Calculated properties

| Compound | Symmetry | Case | experiment | Functional | Result |
|---|---|---|---|---|---|
| Ag₂ReTcO₈ | I4̄, no. 82 | neutral O vacancy defect (Vac_O) (next to 1 Tc), supercell size: 24 atoms | - | r2SCAN meta-GGA | mean outward shift of the defect site's first shell of neighbours -0.021 Å; largest shift of a host atom 1.423 Å |
| GaAs(110) surface | - | 4.1 Å thin film | bulk GaAs (F-43m): band gap 1.43 eV (bulk) | HSE06@PBE | theoretical band gap 2.1 eV |